1. Ga8Cu3Mo2 in I-43d, no. 220: DFT (r2SCAN) minimum Cu–Ga interatomic distance 2.55 angstrom, minimum Mo–Ga interatomic distance 2.56 angstrom
2. PuAc3Rb4S8 in R-3m, no. 166: r2SCAN+rVV10 minimum Pu–S interatomic distance 2.87 angstrom, minimum Ac–S interatomic distance 2.99 angstrom, minimum Rb–S interatomic distance 3.36 angstrom
3. HgBrF5 in C2/c: r2SCAN+rVV10 minimum Br–F interatomic distance 1.89 angstrom, minimum Hg–F interatomic distance 2.12 angstrom
4. Be2YLiH8 in P-3m1, no. 164: DFT (r2SCAN) minimum Be–H interatomic distance 1.40 angstrom, minimum Li–H interatomic distance 1.89 angstrom, minimum Y–H interatomic distance 2.19 angstrom
5. YTa2Ru2 in I4/mmm: DFT (r2SCAN) first-neighbor distance r(Ru–Ru) 2.55 angstrom, minimum Ta–Ru interatomic distance 2.57 angstrom, minimum Y–Ru interatomic distance 3.32 angstrom
6. Li6AsS5At in P1, no. 1: DFT (r2SCAN) minimum As–S interatomic distance 2.17 angstrom, minimum Li–S interatomic distance 2.37 angstrom, minimum Li–At interatomic distance 3.05 angstrom
7. C9H9N5O in P-1, no. 2: r2SCAN+rVV10 minimum H–N interatomic distance 1.02 angstrom, minimum C–H interatomic distance 1.08 angstrom, minimum C–O interatomic distance 1.25 angstrom, first-neighbor distance r(N–N) 1.30 angstrom, minimum C–N interatomic distance 1.31 angstrom
8. Pb4MnS5 in I4: r2SCAN+rVV10 minimum Mn–S interatomic distance 2.53 angstrom, minimum Pb–S interatomic distance 2.82 angstrom